Computed values

rev-vdW-DF2//r2SCAN+rVV10 predicts that the reaction In* + 3 F* + PMe3(g) → In vacancy + InF3(PMe3)(g) at a top In atom (originally bonded to 3 O and 3 F) on fluorinated (111) surface of cubic bixbyite In$_{2}$O$_{3}$, 3.4 F atoms/nm² (simulation cell with a 1.78 nm² cross-section parallel to the surface) (remark: not checked against measurements) has an overall reaction energy per atom removed of 3.97 eV.

ωB97M-V//r2SCAN+rVV10 gives the reaction Hf* + 4 F* + 3 HCOOH(g) → Hf vacancy + HfF(HCOO)3(g) + 3 HF(g) at a top Hf atom (originally bonded to 6 F) on amorphous HfF4 (1.39 nm² cell) (remark: r2SCAN+rVV10 missed its lab check on which materials etch; one site of one small amorphous model) an overall reaction energy per atom removed of 3.35 eV.

rev-vdW-DF2//r2SCAN+rVV10 gives the reaction Cu* + I* + TMEDA(g) → Cu vacancy + CuI(TMEDA)(g) (TMEDA = tetramethylethylenediamine) at a top Cu atom (originally bonded to 3 I) on CuI (110) (simulation cell with a 1.52 nm² cross-section parallel to the surface) (remark: not checked against measurements; includes a rearrangement of the surface; the vacancy's form may be peculiar to r2SCAN+rVV10) an overall reaction energy per atom removed of 1.18 eV.

r2SCAN+rVV10 gives the reaction Hf* + 4 F* + TMEDA(g) → Hf vacancy + HfF4(TMEDA)(g) (TMEDA = tetramethylethylenediamine) at a top Hf atom (originally bonded to already come out onto the surface, 6.3 Å from its site, and has 6 F) on surface-fluorinated monoclinic HfO$_{2}$($\bar{1}$11) (F coverage: 18.3 atoms/nm²) (after surface restructuring, in a cell of 1.31 nm²) (remark: not checked against measurements; the surface has many rebuilt forms, and lower ones may exist; the surface is metastable, as it has a lower form) an overall reaction energy per atom removed of 0.69 eV.

RPBE//r2SCAN+rVV10 gives the reaction La* + 3 F* + NMe3(g) → La vacancy + LaF3(NMe3)(g) at a top La atom (originally bonded to 9 F) on LaF$_{3}$ (0001) (simulation cell with a 1.33 nm² cross-section parallel to the surface) (remark: not checked against measurements) an overall reaction energy per atom removed of 2.39 eV.

r2SCAN+rVV10 predicts that the reaction Hf* + 4 F* + 4 Zn(C2H5)2(g) → Hf vacancy + Hf(C2H5)4(g) + 4 ZnF(C2H5)(g) at a top Hf atom (originally bonded to 6 F) on HfF$_{4}$ (100) (simulation cell with a 1.52 nm² cross-section parallel to the surface) (remark: this method missed its lab check on which materials etch) has an overall reaction energy per atom removed of 8.52 eV.

rev-vdW-DF2//r2SCAN+rVV10 predicts that the etch reaction AlF3(s) + 2 H2(g) → AlH2F(g) + 2 HF(g) of AlF$_{3}$ (bulk) [R-3c] (remark: only r2SCAN+rVV10 has a lab check's verdict) has an overall reaction energy per atom removed of 6.12 eV.

rev-vdW-DF2//r2SCAN+rVV10 gives the reaction Al* + 3 F* + 3 HI(g) → Al vacancy + AlI3(g) + 3 HF(g) at a top Al atom (originally bonded to 2 O and 2 F) on a-Al$_{2}$O$_{3}$ with 7.2 F/nm² (simulation cell with a 1.11 nm² cross-section parallel to the surface) (remark: r2SCAN+rVV10 missed its lab check on which materials etch; one patch of a glass that a learned potential made; the surface is metastable, as it has a lower form) an overall reaction energy per atom removed of 3.77 eV.

rev-vdW-DF2//r2SCAN+rVV10 predicts that the etch reaction ZnO(s) + 2 HCl(g) + NH3(g) → ZnCl2(NH3)(g) + H2O(g) of ZnO (bulk) [P63mc] (remark: only r2SCAN+rVV10 has a lab check's verdict) has an overall reaction energy per atom removed of -0.96 eV.

rev-vdW-DF2//r2SCAN+rVV10 predicts that the etch reaction ZrF4(s) + TMEDA(g) → ZrF4(TMEDA)(g) (TMEDA = tetramethylethylenediamine) of ZrF$_{4}$ (bulk) [C2/c] (remark: only r2SCAN+rVV10 has a lab check's verdict) has an overall reaction energy per atom removed of 0.13 eV.

HSE06-D3(BJ)//r2SCAN+rVV10 predicts that the reaction Mg* + 2 Cl* + 2 HBr(g) → Mg vacancy + MgBr2(g) + 2 HCl(g) at a top Mg atom (originally bonded to 5 Cl) on MgCl$_{2}$ (10$\bar{1}$4) (simulation cell with a 1.56 nm² cross-section parallel to the surface) (remark: r2SCAN+rVV10 missed its lab check on which materials etch) has an overall reaction energy per atom removed of 3.26 eV.

rev-vdW-DF2//r2SCAN+rVV10 gives the reaction Hf* + 4 CH3COOH(g) → Hf vacancy holding 4 H + Hf(CH3COO)4(g) at a top Hf atom (originally bonded to 6 O) on clean m-HfO$_{2}$($\bar{1}$11) (simulation cell with a 1.31 nm² cross-section parallel to the surface) (remark: r2SCAN+rVV10 missed its lab check on which materials etch; the last uptake includes an O atom's return to its site) an overall reaction energy per atom removed of -1.90 eV.

HSE06-D3(BJ)//r2SCAN+rVV10 predicts that the reaction Ga* + 3 F* + SiCl4(g) → Ga vacancy + GaF2Cl(g) + SiFCl3(g) at a top Ga atom (originally bonded to 6 F) on sixfold-coordinated site on GaF$_{3}$(01$\bar{1}$2) (simulation cell with a 2.01 nm² cross-section parallel to the surface) (remark: r2SCAN+rVV10 missed its lab check on which materials etch) has an overall reaction energy per atom removed of 3.20 eV.

r2SCAN+rVV10 gives the reaction Ni* + 2 Cl* + PEt3(g) → NiCl2(PEt3)(g) at the added Ni atom (originally bonded to 4 Cl) on NiCl$_{2}$(10$\bar{1}$4) with one added NiCl$_{2}$ unit (simulation cell with a 1.44 nm² cross-section parallel to the surface) (remark: not checked against measurements; a structure isn't fully relaxed; another spin state is close in energy) an overall reaction energy per atom removed of -0.37 eV.

r2SCAN+rVV10 gives the reaction Zn* + 2 Cl* + CH4(g) → Zn vacancy + ZnCl(CH3)(g) + HCl(g) at a top Zn atom (originally bonded to 4 Cl) on δ-ZnCl2(100) (1.82 nm² cell) (remark: this method missed its lab check on which materials etch) an overall reaction energy per atom removed of 3.96 eV.